Computed values

Ca$_3$Nb$_2$O$_8$ in R$\bar{3}$m, rhombohedral by PBEsol => formation energy from the elements -2.91 eV atom⁻¹